Calculations on the band of the Mo-N stretch of N bonded to Mo and Si (mixed with the twist of NH2 bonded to two Si; one mode per cell) at the reacting site after the step N-H* + MoCl5 → N-MoCl4* + HCl on β-Si3N4(0001) surface terminated with 6.0 NH2 and 6.0 NH per nm² (1.5 nm² cell) with PBEsol (remark: not checked against measurements; the product may have lower forms) yield an infrared band strength per cell for out-of-plane polarisation of 130 km/mol.

Calculations on the band of the bend of GeH bonded to three Si (2 modes per cell) at the reacting site after the step AsH3(g) → AsH2* + H* (at neighbouring atoms of two dimers in one row (bare Ge and bare Ge)) on adsorbate-free Si(001)-(2x1) (2.4 nm² cell) with rev-vdW-DF2 (remark: not checked against measurements; the product may have lower forms) yield an infrared band strength per cell for out-of-plane polarisation of 0.0 km/mol.

Calculations on the band of the bend of OH bonded to Si (the lower in wavenumber of 2 such; one mode per cell) at the reacting site before the step O-H* + SiPh(OMe)3 → O-SiPh(OMe)2* + MeOH on (101) surface of α-cristobalite SiO2 with 4.9 Q³ silanols/nm² (1.6 nm² cell) with r2SCAN+rVV10 (remark: not checked against measurements) yield an infrared band strength per cell for out-of-plane polarisation of 15 km/mol.

With PBEsol, we obtain for the band of the bend of CH bonded to two C and Hf (mixed with the C-C stretch of CH bonded to two C; the 3rd highest in wavenumber of 8 such; one mode per cell) at the reacting site after the step O-H* + Hf(MeCp)2Me(OMe) → O-Hf(MeCp)2(OMe)* + CH4 on OH-terminated α-Al2O3(0001) with 15.3 bridging OH nm⁻² (1.4 nm² cell) (remark: not checked against measurements; the product may have lower forms) an infrared band strength per cell for out-of-plane polarisation of 0.8 km/mol.

Calculations on the band of the Al-N stretch of NH2 bonded to Al (mixed with the motion of the slab's own bonds; one mode per cell) at the reacting site after the step N-H* + Hf(NEtMe)4 → N-Hf(NEtMe)3* + HNEtMe on AlN(10-10) with NH2 and H coadsorbed one per site on all first-layer Al and N atoms respectively (0.9 nm² cell) with PBEsol (remark: not checked against measurements; the product may have lower forms; rough, from few k-points) yield a total in-plane IR intensity per cell (both components added) of 12 km/mol.

Calculations on the band of the antisymmetric Ge-H stretch of GeH3 bonded to Ge (2 modes per cell) at the reacting site before the step GeH3* → GeH* + H2(g) (at the two atoms of one dimer (Ge-GeH3 and Ge-H)) on Ge(001)-(2×1) slab with the remaining surface sites passivated by hydrogen (2.6 nm² cell) with r2SCAN+rVV10 (remark: not checked against measurements; this method's intensities are noisy on Si and Ge, and weak ones by twofold or more) yield an infrared band strength per cell for out-of-plane polarisation of 4.4 km/mol.

Calculations on the band of the twist of NH2 bonded to two Hf (mixed with the wag of NH2 bonded to two Hf; 4 modes per cell) on aminated monoclinic HfO2(001), with 3.8 bridging NH2 and 3.8 bridging OH per nm² (1.1 nm² cell) with PBEsol (remark: not checked against measurements; rough, from few k-points) yield a total in-plane IR intensity per cell (both components added) of 320 km/mol.